compound	symmetry	functional	computed band-gap energy [eV]
NbCrN	P4/nmm, No. 129	r2SCAN meta-GGA	0.00